Simulation summary

With r2SCAN meta-GGA, we obtain for copper cobalt sulfide (CuCoS₂) (I4̄2d) a volume per atom of 17.2 Å3/atom.

Calculations on RbTaTeO₆ (P4₁22) with r2SCAN meta-GGA yield a volume per atom of 15.1 Å3/atom.

Calculations on silver scandium titanium telluride (AgScTi₂Te₆) (P3̄1m) with r2SCAN meta-GGA yield a volume per atom of 27.9 Å3/atom.

With r²SCAN+rVV10, we obtain for MoPo2 (P63/mmc) a volume per atom of 27.9 Å3/atom.